At the HSE level, HfCrCN (Pmma) (2/2 superlattice) (remark: doubtful: it includes the strain energy of another functional's geometry) shows a formation enthalpy of -0.8 eV per atom.

At the HSE level, Cu2SnIn (P-3m1) (2/2 superlattice) shows a formation enthalpy of 0.0 eV per atom.

At the PBEsol+DMFT level, FeCrSi2 (Fm-3m) shows a highest long-lived on-site d-electron moment in the paramagnetic (PM) phase of 0.713 Bohr magnetons, a largest instantaneous d-shell magnetic moment of 1.948 Bohr magnetons and an effective mass enhancement of 1.533.

At the GLLB-SC level, Zn2Mg2SSe3 (Fmm2) (1/1 superlattice) shows a me* of 0.20 m0.

At the r²SCAN level, Zn2SiGeP4 (Pc) (2/2 superlattice) shows a calculated electronic band gap of 0.0 eV.

According to GGA-PBEsol, LiIn2AsS2 (I-4m2) has a strong-absorption onset (α = 10 μm⁻¹) of 2.067 eV, a reflectance (589 nm) of 28.45 %, an index of refraction n for 589 nm light of 3.198, an extinction coefficient at 589 nm of 0.503, an index of refraction n for 193 nm light of 1.609 and an extinction coefficient at 193 nm of 2.119.

According to HSE, AgCuCo2W2Ti2 (Pm) (1/1 superlattice) (remark: doubtful: it includes the strain energy of another functional's geometry) has a formation enthalpy of 0.3 eV per atom.

At the GGA-PBEsol level, Lu2TaNbO8 (P-1) (2 + 2 superlattice) shows a hole conductivity effective mass (directional harmonic mean) of 1.757 m0, a Hill-averaged shear modulus GH of 73.98 GPa, a Hill-averaged Young's modulus of 193.6 GPa, a Poisson's ratio νH in the Hill approximation of 0.308, an isotropic aggregate VP of 5.478 km/s and a transverse wave speed cT in a polycrystalline solid of 2.884 km/s.